When tetragonal Ti$_{8}$MnPd$_{3}$ (P4/mmm) is calculated with r²SCAN, the volume is 16 Å³/atom.